NaMn5S8 in P1 by r2SCAN → electron effective mass m* 1.70 mₑ
orthorhombic Pb₃HgGd₂ in Cmmm by r2SCAN → principal EFG component V_zz at the Hg site -12.4 ×10²¹ V/m², η of the EFG at Hg 0.77
Mn2Fe3Ge in I41/amd by r2SCAN with spin–orbit coupling → Mn orbital magnetic moment (spin quantization axis along c) 0.015 μB, orbital moment per Mn atom (M ∥ a) 0.014 μB, orbital moment per Ge atom (M ∥ a) 0.000 μB
Fe3Al2Si in P63/mmc by r2SCAN with spin–orbit coupling → magnetocrystalline anisotropy constant 0.85 MJ/m³, E_MCA 0.13 meV per magnetic atom
orthorhombic Al₉Au₄Y₁₁ in Cmmm, gold-197 Mössbauer spectra by r2SCAN → quadrupole splitting ΔE_Q of Au 2.55 mm/s, principal EFG component V_zz at the Au site 23.4 ×10²¹ V/m², η of the EFG at Au 0.40
silica gate dielectric on silicon(100), abrupt model by r2SCAN with HSE06 band edges (remark: the glass was annealed by switching bonds; this method missed its lab check) → valence band discontinuity (barrier for holes from Si into SiO₂) 3.46 eV, IPE barrier Φ_e 3.72 eV
cubic IrCoHf₂ in Fm3̄m by r2SCAN with spin–orbit coupling → orbital moment μ_L of Hf with magnetisation parallel to [1 1 1̄] -0.006 μB, orbital moment μ_L of Hf with magnetisation parallel to [1 1̄ 0] 0.006 μB
tetragonal Pt₄MoV in P4/mmm by r2SCAN → principal EFG component V_zz at the V site -0.93 ×10²¹ V/m², magnitude of the V quadrupole coupling constant 1.17 MHz, highest V NQR frequency 0.251 MHz
tetragonal yttrium oxyfluoride, vanadium-for-Y substitution by r2SCAN with HSE06 band edges → (+/2+) double donor level above the valence band 1.36 eV, (+/2+) double donor level below the conduction band 5.27 eV, (0/+) donor level above the valence band 2.91 eV, (0/+) donor level below the conduction band 3.73 eV, (−/0) acceptor level above the valence band 4.19 eV, (−/0) acceptor level below the conduction band 2.45 eV
LaBi3S6 in P21/m by HSE06 with spin–orbit coupling → intrinsic carrier concentration n_i at T = 600 K 4.5e+14 cm^-3
monoclinic Pt₆RuNi in C2/m by r2SCAN → η of the EFG at Ru 0.16
hexagonal AgYbGe in P6̄2m by r2SCAN → color coordinate a* 1, b* value -1
hexagonal CuLaSi in P6₃/mmc, holes by r2SCAN with spin–orbit coupling (remark: The undoped crystal's own electrons and holes change the coefficient by 10 μV/K or more up to 10²¹ per cm³ at 300 K, up to 10²¹ at 600 K and up to 10²¹ at 900 K, and the second set's often at heavier doping and lower temperature too. Those values, of which some even have their sign reversed, hang on the overlap, and on giving electrons and holes the same relaxation time. r2SCAN can close a real gap. HSE06 gives these bands no gap) → S (900 K, doping 1e+18 cm⁻³) -16 μV K⁻¹, S (900 K, doping 1e+19 cm⁻³) -16 μV K⁻¹, S (900 K, doping 1e+20 cm⁻³) -15 μV K⁻¹, S (900 K, doping 1e+21 cm⁻³) -3 μV K⁻¹
monoclinic La₂C₃N₆ in C2/m, temperature: 300 K by r2SCAN → a-axis phonon thermal conductivity κ_ph 4.0 W/(m K), κ_ph ∥ b 5.4 W/(m K), κ_lat (c axis) 8.5 W/(m K)
trigonal Ni₂Fe₇ in P3̄m1 by r2SCAN with spin–orbit coupling → magnetocrystalline anisotropy constant 0.11 MJ/m³, E_MCA 0.0077 meV per magnetic atom, anisotropy field 0.11 T, magnetic hardness parameter κ 0.15, theoretical maximum energy product 203 kJ/m³
triclinic W₂CuDyO₈ in P1̄ by r2SCAN → h⁺ polaron eff. mass 11 mₑ